Ta4AlC3 MAX phase, cell and coordinates from the r²SCAN meta-GGA / PBEsol / Fermi velocity averaged over the Fermi surface: 4.42 ×10⁵ m/s
V single atom on pristine 1T-phase PtSe2 monolayer, free-standing, at its adsorption site / r²SCAN+rVV10 (remark: this method missed its lab check) / absolute out-of-plane displacement from the sheet mid-plane: 2.19 Å
m-Hf0.5Zr0.5O2 (111) slab in vacuum (P21/c, 2 cation layers), interleaved Hf and Zr planes, top and bottom surfaces each with 4 H2O adsorbed per 49 Å² cell / r²SCAN+rVV10 (remark: not checked against measurements; sensitive to the arrangement of H) / mean bond length in cation plane 1 from the higher-E_vac surface: 2.134 Å / mean bond length in cation plane 2 from the higher-E_vac surface: 2.134 Å
gaseous ReCl5 / PW6B95-D3(BJ)//ωB97X-D3(BJ) (remark: the singlet is spin-contaminated, so the true gap may be twice this; strong spin-orbit coupling is left out) / spin-state splitting (singlet minus triplet): 27.5 kJ mol⁻¹
fcc Rh(110) roughened by a half-monolayer strip of its own atoms between two straight steps, terrace width of about 15.2 Å, 82 Å² surface unit cell / PBEsol + Boltzmann transport (remark: the same calculation in r2SCAN missed its lab check) / diffusivity of surface scattering, 1 - p (0 if perfectly specular): 0.710 / (ρ_film − ρ_0)·t/2 for a thick film with two identical surfaces, averaged over current directions: 4.26 μΩ cm nm / surface-scattering resistivity × thickness per surface of a thick film, for transport along the steps in the [1-10] direction: 2.97 μΩ cm nm / thick-film resistivity increase times thickness per surface for current along [001], perpendicular to the steps: 5.54 μΩ cm nm
a-InGaZnO (In:Ga:Zn = 1:3:2), O atom (neighbours Ga at 1.96 Å (which has 5 O), Zn at 1.97 Å (4 O), Zn at 1.98 Å (5 O), Zn at 2.06 Å (4 O); 3.55 Å from the defect) at an O vacancy (charge 0; the missing O was bonded to 1 In, 1 Ga and 2 Zn; nearest metals Ga at 1.4 Å, Zn at 1.4 Å, In at 2.5 Å, Zn at 2.7 Å and Zn at 3.4 Å) / r2SCAN (remark: such values missed their lab check; a learned potential made the glass) / C_Q(¹⁷O): 2.91 MHz / η_Q: 0.19
amorphous SiO2 with 4.1 Si-CH3 per nm², Hf atom (bonded to 4 F, and to 2 O of the surface) of intact adsorbed HfF4, coverage 0.69 per nm² / PBEsol ΔSCF on r²SCAN+rVV10 geometries (remark: its lab check passed, but had no case like this; one small patch, and a learned potential made the glass; its calibration, in a metal, may not carry over; less sure for a transition metal in a compound) / Hf 4f7/2 core-level binding energy (CLBE, from the surface's pre-adsorption vacuum level, aligned to one measured peak): 21.94 eV
Ru(0001) bearing 1.0 terrace F per nm², etch step *RuO + *F → RuOF(g) (the Ru is an adatom, and takes F from the terrace), 1.01 nm² surface cell / transition-state theory on r²SCAN+rVV10 (remark: not checked against measurements; a higher saddle may lie on the way; the products lie above the transition state; the saddle may be that of another motion) / log10 of the first-order rate constant k (s⁻¹) for crossing the barrier at 25 °C: 6.3 / log10 of the first-order rate constant k (s⁻¹) for crossing the barrier at 250 °C: 9.2 / log10 of the first-order rate constant k (s⁻¹) for crossing the barrier at 600 °C: 10.8
amorphous Si3N4 with 4.3 NH2 and 4.3 NH per nm², reaction [C5H7O2]* + Hf(NEtMe)4 → NEtMe* + [C5H7O2]Hf(NEtMe)3 (Hf(NEtMe)4 = tetrakis(ethylmethylamido)hafnium) at a full inhibitor layer of acetylacetone (enol) (bound by Hacac + NH2* → C5H7O2* + NH3; 3.4 per nm²), less one molecule per cell,, 1.16 nm² cell / r²SCAN+rVV10 (remark: not checked against measurements; crowded by its periodic images; from a constrained structure, not a true saddle; its edge-sharing tetrahedra may be unusually reactive; one patch of a glass that a learned potential made; the slab has a lower form) / transition-state energy relative to the adsorbed state: 3.98 eV
gaseous Ni(allyl)2, name: bis(allyl)nickel / ωB97M-V//ωB97X-D3(BJ) (remark: not checked against measurements) / vertical ionization potential: 7.34 eV / adiabatic electron affinity (EA_a): 0.05 eV / anion VDE: 1.13 eV
reaction Ti(N(CH3)2)3(Cp)* → Ti(N(CH3)2)2(Cp)* + N(CH3)2* on Al-terminated Al3Ti(110) / rev-vdW-DF2 (remark: this method puts whole depositions too far uphill) / reaction energy with each species adsorbed separately: -1.54 eV
tetragonal (P42/nmc) Hf0.5Zr0.5O2 with Gd on 6.25% of the cation sites and compensating vacancies on 1.56% of the O sites, clamped to the polar phase's (001) plane at +3% biaxial strain, in its own lowest orientation, one quasi-random Hf15Zr15Gd2O63 cell / r²SCAN+rVV10 (remark: not checked against measurements; the tetragonal cell is distorted, and is tetragonal only on average) / shortest axis of the pseudocubic unit cell: 5.026 Å / intermediate axis length of the pseudocubic unit cell: 5.210 Å / largest pseudocubic lattice parameter: 5.427 Å
Si(100)-(2×1):H with one H bonded to each Si of every dimer, band of the bend of SiH bonded to three Si (2 modes per cell) at the reacting site before the step Si-H* + Hf(NEtMe)4 → Si-NEtMe* + HfH(NEtMe)3, cell area 1.2 nm² / PBEsol / intensity-weighted band centre (harmonic): 582 1/cm
gas-phase reaction PhMe → cyclo[CCHCHCHCHCH] + CH3 / a collision-limit estimate on ωB97M-V//PBE0-D3(BJ) with Lindemann falloff (remark: not checked against measurements) / log10(k_max / s⁻¹) at 300 °C in 100 Pa N2, with k_max an upper bound on the rate constant: -21.5
bare, unpassivated amorphous InGaZnO4, Cl atom (bonded to Al, and to Zn of the surface) of intact adsorbed AlCl3, surface concentration Γ = 0.86 nm⁻² / r²SCAN ΔSCF on r²SCAN+rVV10 geometries (remark: its lab check passed, but had no case like this; one small patch, and a learned potential made the glass) / Cl 2p3/2 core-level binding energy (CLBE, from the surface's pre-adsorption vacuum level, aligned to one measured peak): 204.58 eV
Be + Te system (two neutral atoms in free space), lowest-energy state found, classical scattering from the repulsive branch, as a function of c.m. collision energy / scalar-relativistic ωB97M-V (remark: not checked against measurements) / MTCS at 100 eV: 2.56 Å² / MTCS at 300 eV: 1.38 Å² / MTCS at 1000 eV: 0.613 Å² / MTCS at 3000 eV: 0.252 Å²